Calculated properties

Sc2AlN3 (space group Immm) (+1% biaxial strain in the (001) plane) was studied in MS2, where its computed energy band gap equals 0.88 eV.
Within rev-vdW-DF2, Ag3Zn (space group Pm-3m) is found to have a computed energy band gap of 0.00 eV.
Within DFT-PBEsol, wurtzite AlN (space group P63mc) (-1.5% biaxial strain in the (0001) plane) is found to have a computed energy band gap of 4.37 eV. In the lab, unstrained AlN (wurtzite, P63mc) shows a band gap of 6.2 eV (298 K).
Within PBE+D3(BJ), SnGeSSe3 (space group P3m1) (remark: doubtful: the gap is so narrow that the bands may be crossed or inverted) is found to have a computed energy band gap of 0.08 eV.